Computed values

With HSEsol, we obtain for gamma′-Ni3Al (space group Pm-3m) a magnetic moment of 0.30 μB per atom. Measurements on it find a saturation moment per atom of 0.0575 μB (L12).

Calculations on trigonal U$_2$AsN$_2$ (space group No. 164) with GGA-PBEsol yield a magnetic moment of 0.55 μB per atom.

With r²SCAN, we obtain for the (0001) facet of rhombohedral FeCu$_2$Al$_4$ (space group No. 166) (6.6 Å thick layer) a magnetic moment of 0.12 μB per atom.

With r²SCAN, we obtain for the (010) surface of Ag2Cr2SiS6 (space group C2/m) (10.2 Å film) (remark: not the ground state) a magnetic moment of 0.55 μB per atom.